Simulation summary

aqueous-phase deprotonation reaction [Al(C$_{5}$H$_{7}$O$_{2}$)(H$_{2}$O)$_{4}$]²⁺ → [Al(C$_{5}$H$_{7}$O$_{2}$)(OH)(H$_{2}$O)$_{3}$]⁺ + H⁺, ligand, in any protonation state: acetylacetonate / ωB97M-V/SMD//B3LYP-D4 with 12 explicit outer waters (remark: this method missed its lab check; the method's mean absolute error on like measurements is 1.6 log units) / pKa at 25 °C 7.7 / standard Gibbs energy of reaction at 25 °C 43.7 kJ/mol
Si(100)-(2×1), with one H on each dimer atom, etch step (*Si)2(*SiH)Si(OCH3) + H2O(g) → (*Si)2Si(OCH3)(OH) + *SiH2 (H2O breaking the Si-Si dimer bond), 1.18 nm² cell / r2SCAN+rVV10 (remark: its k-points omit Γ, so the gap may be too wide) / highest occupied level of the slab (before the step, relative to vacuum) -5.19 eV / lowest unoccupied level of the slab (before the step, relative to vacuum) -3.55 eV
α-Al2O3 [R-3c], interstitial N, charge +3 / r2SCAN (remark: metastable, as the same atoms form a lower defect) / Bader charge of O (mean over 2 atoms 1.4 Å from the defect's centre) -1.03 e / Bader charge of O (one atom 1.5 Å from the defect's centre) -1.05 e / Bader charge of Al (one atom 2.2 Å from the defect's centre) 2.51 e / Bader charge of Al (one atom 2.3 Å from the defect's centre) 2.50 e / Bader charge of O (mean over 2 atoms 2.4 Å from the defect's centre) -1.65 e / Bader charge of O (one atom 2.5 Å from the defect's centre) -1.65 e
gaseous 1,4-C6H4F2, name: 1,4-difluorobenzene / PBE0-D3(BJ)//ωB97X-D3(BJ) / vertical ionization energy 9.20 eV / adiabatic ionization energy 8.89 eV
Zn + Ir system (two neutral atoms in free space), head-on impact, CM-frame energies, lowest electronic state obtained / scalar-relativistic ωB97M-V (remark: not checked against measurements) / distance of closest approach (at 300 eV) 0.881 Å / distance of closest approach (at 1000 eV) 0.661 Å / distance of closest approach (at 3000 eV) 0.4873 Å
monoclinic HfO2 [P21/c], Pd on Hf's site, net spin 1 μB at charge -1 and 0 μB at charge -2, in a metastable form at charge -1 / HISS (remark: a lower electronic state was found; such values missed their lab check) / vertical emission energy if radiative (electron capture at charge -1) 2.31 eV / vertical photoionization energy (electron release from charge -2) 5.20 eV
reaction Me-amd* → CH3NC(CH3)NCH2* + H* on Ni-terminated δ-Ni2Si(100) (axes b < a < c), Me-amd: N,N'-dimethylacetamidinate / optB88-vdW//rev-vdW-DF2 (remark: not checked against measurements) / reaction energy (each species adsorbed separately) 0.27 eV
Mn replacing Si at the (011) twin boundary in C54-phase TiSi$_{2}$, 1 solute atom per 1.13 nm², axes chosen with a < b < c / PBEsol (remark: not checked against measurements; the fracture surfaces are metastable) / Rice-Wang change in the work of separation per solute atom (negative if embrittling) (solute at its most stable site on either fracture surface) -0.59 eV
bare Co(0001) versus amorphous SiO2 with 4.1 OH per nm², initial uptake of Hf(NO3)4 with no inhibitor, precursor at 10 Pa / transition-state theory on rev-vdW-DF2//r2SCAN+rVV10 (no better than guessing on published processes) (remark: this method missed its lab check on sticking probabilities; first steps on ideal surfaces, not a film's selectivity; one patch of a glass that a learned potential made; the slab has a lower form; this approach missed its lab check on selectivity; uptake on Co(0001) may be too high) / log10 of the uptake rate on Co(0001) over that on SiO2 (150 °C) 4.7 / log10 of the uptake rate on Co(0001) over that on SiO2 (250 °C) 5.0 / log10 of the uptake rate on Co(0001) over that on SiO2 (350 °C) 5.2
low-density a-InGaZnO$_{4}$ (ρ = 5.24 g/cm³), O atom (bonded to 2 In and 1 Ga; 3.74 Å from the defect) at interstitial H (charge -1; as a hydroxyl; nearest metals Ga at 2.5 Å, In at 2.6 Å, Zn at 2.8 Å, In at 3.0 Å and In at 3.1 Å) / r2SCAN (remark: such values missed their lab check; a learned potential made the glass; metals trap two of the electrons, and in HSE06 such forms are almost never as stable as charge +1) / quadrupole coupling C_Q of ¹⁷O 4.25 MHz / field-gradient asymmetry η 0.41
a free-standing (110) film of 4 cation layers cut from rutile (P42/mnm) GeO2, in-plane lattice relaxed, with areas as cut, bare / PBEsol on r2SCAN+rVV10 geometries (remark: not checked against measurements) / surface energy (mean of both faces) 0.96 J/m2 / energy relative to the bulk rutile (P42/mnm) phase 268.7 meV per cation / magnitude of the difference between its faces' vacuum levels 0.00 eV
interstitial Ir in amorphous HfSiO$_{4}$, midgap Fermi level / r2SCAN+rVV10 on r2SCAN geometries (remark: not checked against measurements; a learned potential made the glass) / most stable charge state 1 e
thermal ALD of Ir on Ir(111) from IrCl(CO)3, then HI, then H2, doses: 10 Pa for 2 s then 100 Pa for 10 s then 100 Pa for 10 s, with 5 s purges / a mean-field microkinetic model on optB88-vdW//rev-vdW-DF2 (worse than guessing on published processes) (remark: this model missed its lab check; the model has no sink for the precursor's carbon, so any that stays limits growth) / lowest temperature of the ALD window (scanned from 50 to 400 °C) 100 °C
ordered Hf$_{0.5}$Zr$_{0.5}$O$_{2}$ [Pc], N$_{\mathrm{O}}$-Si$_{\mathrm{Hf}}$ pair, polar orthorhombic, layer-by-layer Hf/Zr ordering on (001), defect charge -1, O site (nearest neighbors: 2 Hf at 2.12–2.24 Å, 2 Zr at 2.15–2.26 Å) / r2SCAN (remark: such values missed their lab check) / initial-state O 1s binding-energy shift from the perfect crystal (one atom 2.0 Å from the defect's centre, the lower in value of 2 sorts there) 0.44 eV / initial-state O 1s binding-energy shift from the perfect crystal (one atom 2.0 Å from the defect's centre, the higher in value of 2 sorts there) 0.57 eV / initial-state O 1s binding-energy shift from the perfect crystal (one atom 2.3 Å from the defect's centre) 0.82 eV / initial-state O 1s binding-energy shift from the perfect crystal (one atom 2.5 Å from the defect's centre) -0.63 eV / initial-state O 1s binding-energy shift from the perfect crystal (one atom 2.6 Å from the defect's centre) -0.65 eV / initial-state O 1s binding-energy shift from the perfect crystal (one atom 3.2 Å from the defect's centre, the lower in value of 2 sorts there) -0.82 eV
wurtzite GaN [P63mc], Be on Ga's site, charge -1, no free-carrier scattering, 1e20 defects/cm³ / r2SCAN + T-matrix and Boltzmann transport (remark: this method missed its lab check on dopants that give free carriers) / mean phonon-defect scattering rate from the mass change alone (1 THz) 0.033 ns⁻¹ / mean phonon-defect scattering rate from the mass change alone (1.5 THz) 0.16 ns⁻¹ / mean phonon-defect scattering rate from the mass change alone (2 THz) 0.48 ns⁻¹ / mean phonon-defect scattering rate from the mass change alone (3 THz) 2.2 ns⁻¹ / mean phonon-defect scattering rate from the mass change alone (4 THz) 6.8 ns⁻¹ / mean phonon-defect scattering rate from the mass change alone (6 THz) 44 ns⁻¹
gas-phase dissociation InMe2(CH2tBu) → InMe(CH2tBu) + CH3 / r2SCAN-D4//ωB97X-D3(BJ) (remark: not checked against measurements) / bond dissociation energy at 0 K 2.42 eV
reaction RuCp2* → Ru(cyclo[CCHCHCHCH])(Cp)* + H* on Ru(10-11) / RPBE//rev-vdW-DF2 (remark: this method puts whole depositions too far uphill) / reaction energy (each species adsorbed separately) -2.24 eV
4H polytype of SiC (P6₃mc) with bismuth substituted for 6.25% of its silicon atoms (3.0×10²¹ dopants per cm³), periodic neutral impurity centers of 3m symmetry, pseudo-cubic site with a first shell of 4 C, pristine r2SCAN lattice vectors, non-SOC calculation / r2SCAN (remark: not checked against measurements; another form is close in energy, and other methods may prefer it; its carriers are neither clearly free nor bound; the conduction band edge is ill-defined) / shift on doping of the lowest level into which the conduction band edge splits -0.930 eV / spectral weight of the lowest level into which the conduction band edge splits 12 % / shift on doping of the second-lowest level into which the conduction band edge splits -0.136 eV / spectral weight of the second-lowest level into which the conduction band edge splits 63 % / shift on doping of the third-lowest level into which the conduction band edge splits -0.014 eV / spectral weight of the third-lowest level into which the conduction band edge splits 14 %
SiO$_{2}$(101) (α-cristobalite, OSiMe3: 2.4 nm⁻², OH: 2.4 nm⁻²), O atom (in C7H6O; bonded to C, and to Si of the surface) of reacted benzaldehyde (turned into C8H9O (with CH3 from the slab, on Si)), areal coverage of 0.61 per square nanometer / PBEsol ΔSCF on r2SCAN+rVV10 geometries (remark: not checked against measurements; one of several forms of this termination; other products may be lower) / core-level O 1s binding-energy shift (relative to O bonded to C in gaseous benzaldehyde) -0.89 eV
amorphous Si$_{3}$N$_{4}$, surface groups: 4.3 NH$_{2}$/nm² + 4.3 NH/nm², reaction [CHO2]* + Hf(NMe2)4 → NMe2* + [CHO2]Hf(NMe2)3 (Hf(NMe2)4 = tetrakis(dimethylamido)hafnium) at a full inhibitor layer of HCOOH (bound by HCOOH + NH2* → CHO2* + NH3; 4.3 per nm²), 1.16 nm² supercell / rev-vdW-DF2//r2SCAN+rVV10 (remark: not checked against measurements; its edge-sharing tetrahedra may be unusually reactive; one patch of a glass that a learned potential made; other bonds change too; the slab has a lower form) / reaction energy (from the separated reactants to the adsorbed products) -1.82 eV / reaction energy (from the separated reactants to the separated products) -0.46 eV
gas-phase dissociative ionization e⁻ + MoCl2(OMe) → MoCl2 + OCH3⁺ (rearranged) + 2 e⁻ / CCSD(T)//ωB97X-D3(BJ) (remark: not checked against measurements) / thermochemical threshold energy at 0 K 11.09 eV
transfer of a single chlorine atom from adsorbed Al(CH$_{3}$CH(CH$_{2}$)CH$_{3}$)Cl$_{2}$ to the aluminum-terminated Al$_{3}$Ti(110) surface leaving adsorbed Al(CH$_{3}$CH(CH$_{2}$)CH$_{3}$)Cl / harmonic transition-state theory on r2SCAN+rVV10//rev-vdW-DF2 (remark: the same calculation in rev-vdW-DF2 missed its lab check on barriers) / log10 of the forward rate constant in s⁻¹ (200 °C) 10.3 / log10 of the forward rate constant in s⁻¹ (300 °C) 10.8 / log10 of the forward rate constant in s⁻¹ (400 °C) 11.1 / log10 of the backward rate constant in s⁻¹ (300 °C, per site at unit coverages) 12.2 / log10 of the reaction probability per collision from the gas (300 °C) 0.0
amorphous indium gallium zinc oxide with an atomic ratio of In:Ga:Zn = 4:1:1, O atom (bonded to 3 In and 1 Ga; 3.88 Å from the defect) at an O vacancy holding one H (charge -1; as H on metal; the missing O was bonded to 3 In and 1 Ga; nearest metals In at 1.6 Å, In at 1.7 Å, In at 2.5 Å, In at 3.3 Å and In at 3.4 Å) / LAK on r2SCAN geometries (remark: such values missed their lab check; a learned potential made the glass; it may ionize in a larger cell; metals trap two of the electrons, and in HSE06 such forms are almost never as stable as charge +1) / quadrupole coupling C_Q of ¹⁷O 3.93 MHz
SiHCl3 adsorbed on Ni/Si-terminated NiSi(111) precovered with 2.6 Si per nm², 1.16 nm² cell / r2SCAN+rVV10//rev-vdW-DF2 (remark: the same calculation in rev-vdW-DF2 missed its lab check on clean surfaces) / adsorption energy (negative if bound) -0.41 eV / change in adsorption energy from the clean surface (positive if weaker) 0.01 eV
amorphous In-Ga-Zn oxide (In:Ga:Zn = 5:1:3), Zn atom (bonded to 3 O; 3.31 Å from the defect) at interstitial H (charge -1; as a hydroxyl; nearest metals Zn at 2.4 Å, Zn at 2.4 Å, In at 2.7 Å, In at 2.7 Å and Ga at 2.7 Å) / HSE06 on r2SCAN geometries (remark: such values missed their lab check; a learned potential made the glass; it may ionize in a larger cell; metals trap two of the electrons, and in HSE06 such forms are almost never as stable as charge +1) / quadrupole coupling C_Q of ⁶⁷Zn 54.7 MHz
O-terminated TiN(111) with 1 ML O on the sites of the next N layer and H on 1/3 of the O atoms, reaction O-H* + HfCl4 → O-HfCl3* + HCl, 0.93 nm² supercell / optB88-vdW//r2SCAN+rVV10 (remark: r2SCAN+rVV10 missed its lab check on barriers; a higher saddle may lie on the way; includes a surface proton's move; other bonds change too) / activation barrier (from the adsorbed state) 0.27 eV
Si at the coincidence interface of Cu(111) with O-terminated α-quartz SiO2(0001), one solute atom per 0.66 nm², matched at 4:1 surface cells, rotated by 0°, SiO2 strained by 2.8% and 2.8% / r2SCAN (remark: not checked against measurements; an idealized interface, with no sites tried inside the SiO2) / segregation energy from a substitutional site in bulk Cu (negative if bound) (most stable site) -1.64 eV
Mo [Im-3m], solute Ru on the (110) surface, unreconstructed, with the step along [1-11], on the vicinal (5 4 -1) surface with terraces 11.5 Å wide, one Ru per 8.1 Å of step, with Ru in place of a top-layer Mo atom at the step's foot / RPBE on rescaled PBEsol geometries / magnetic moment of Ru 0.0 μB
amorphous Ga2O3, nearest metal to an H on metal at an O vacancy holding two H (charge +2) / LAK on r2SCAN geometries (remark: such values missed their lab check; a learned potential made the glass) / size of the quadrupole coupling C_Q of ⁷¹Ga (mean over 4 sites where that is Ga) 17.1 MHz / size of the quadrupole coupling C_Q of ⁷¹Ga (lowest of 4 sites where that is Ga) 11.6 MHz / size of the quadrupole coupling C_Q of ⁷¹Ga (highest of 4 sites where that is Ga) 27.7 MHz / scatter (1σ) of the size of the quadrupole coupling C_Q of ⁷¹Ga (over 4 sites where that is Ga) 7.3 MHz
gaseous ZrCp(NMe2)2, name: (cyclopentadienyl)bis(dimethylamido)zirconium / binary-encounter-Bethe (BEB) theory on Hartree-Fock orbitals with an ωB97M-V threshold (remark: not checked against measurements; Hartree-Fock's electronic state may differ from DFT's) / total electron-impact ionization cross section at 50 eV 29.9 Å² / total electron-impact ionization cross section at 70 eV 31.5 Å² / total electron-impact ionization cross section at 100 eV 30.6 Å² / total electron-impact ionization cross section at 200 eV 24.2 Å² / total electron-impact ionization cross section at 500 eV 14.1 Å² / total electron-impact ionization cross section at 1000 eV 8.57 Å²
Pca2₁ HfO$_{2}$ with 3.12% Ba on cation sites, compensated by vacancies on 1.56% of O sites, ε = -1% (biaxial), (111) film, Hf$_{31}$BaO$_{63}$ SQS supercell, uniform P reversal along the tetragonal-mediated path / r2SCAN+rVV10 (remark: not checked against measurements) / switching barrier 87.2 meV per formula unit / energy of the reversed state relative to the start, with the dopants left in place 65.3 meV per formula unit / spontaneous polarization (half the charge switched along c) 50.8 μC/cm² / spontaneous polarization (normal to the film) 29.9 μC/cm²
vapor-phase conversion of PtCl2(CO)2 into PtH(CH3)Cl2(CO)2 via CH4 oxidative addition / CCSD(T)//ωB97X-D3(BJ) (remark: the same calculation in ωB97M-V missed its lab check on activation energies; its basis overbinds saddles with such heavy atoms, so the barrier is probably too low) / activation enthalpy at 298 K (from separated reactants, singlet path) 211.2 kJ/mol